ScHf5Zr6 (space group Cmmm) by r²SCAN -> DOS at the Fermi level 1.43 per eV per atom